Simulation summary

transition-state theory on optB88-vdW//r²SCAN+rVV10 predicts that tetrakis(dimethylamido)zirconium adsorbed on a full inhibitor layer of acetic acid (bound by AcOH → C2H3O2* + ½ H2; 5.6 per nm²) on bare TiN(100) (1.78 nm² cell, gas at 10 Pa) (remark: not checked against measurements; its electronic state is in doubt; with estimated vibrations) has a base-10 logarithm of the equilibrium fractional coverage of the intact adsorbate at 250 °C, without reactions of -9.4.
LDA gives a rutile TiO2/SiO2 (101) superlattice (alternating 2 and 1 cation planes, relaxed to zero stress, space group P21/c, ideal rutile axes, single-domain response at constant strain and 0 K) (remark: the same calculation in r2SCAN+rVV10 missed its lab check; undoped rutile TiO2 comes out much too soft) a mean zero-frequency dielectric permittivity ε(0) of 36.8, a zero-frequency relative permittivity along the layer normal of 35.5, a static κ along the a axis of 32.3, a zero-frequency dielectric constant for E ∥ b of 44.4 and a static relative permittivity along the c axis of 33.6.
CCSD(T)//ωB97X-D3(BJ) gives gas-phase Cl⁺ formation via e⁻ + ICl → I + Cl⁺ + 2e⁻ (remark: not checked against measurements) a 0 K thermochemical limit for the reaction of 14.94 eV.
ωB97M-V//r²SCAN+rVV10 predicts that atomic N adsorbed on bare α-quartz SiO2(0001), closed by siloxane bridges (coverage 0.70 per nm², reacted: NO (with O from the surface, on Si)) (remark: not checked against measurements; other products may be lower) has an adsorption energy with surface reaction, referenced to the gas-phase molecule (exothermic negative) of -0.26 eV.
transition-state theory on rev-vdW-DF2//r²SCAN+rVV10 gives the reaction MoCp2H2 → MoH2(C5H5)* + C5H5* (MoCp2H2 = bis(cyclopentadienyl)dihydridomolybdenum) on clean platinum (111) surface (A = 1.07 nm², P = 10 Pa) (remark: this method missed its lab check on sticking probabilities; a higher saddle may lie on the way; its electronic state is in doubt; the path was followed in a higher electronic state) a log10 of the reverse rate constant in s⁻¹ at 250 °C of 5.8 and a log10 of the reaction probability at 250 °C of 0.0.
HSE06 gives interstitial H in theta-Al2O3 [C2/m] (in its lowest form at each charge) (remark: not checked against measurements) a (+/−) thermodynamic transition level above the valence band edge of 4.35 eV, a pressure coefficient of the energy separation from the VBM up to the (+1/-1) level of 10 meV/GPa and a pressure coefficient of E_C − ε(+1/-1) of 36 meV/GPa.
CCSD(T)//ωB97X-D3(BJ) predicts that the gas-phase EI fragmentation pathway TiCl3(NH2) + e⁻ → TiCl2(NH2) + Cl⁺ + 2e⁻ (remark: not checked against measurements; some of this molecule's thresholds have a large triples correction) has a 0 K thermochemical limit for the reaction of 17.01 eV.
vdW-DF2 gives atomic F/Ru(0001), clean surface (surface coverage 0.99 /nm²) (remark: the same calculation in r2SCAN+rVV10 missed its lab check) a ΔE_ads (negative means binding) of -4.03 eV and a binding energy relative to ½ F2 (negative = more stable than ½ F2) of -3.11 eV.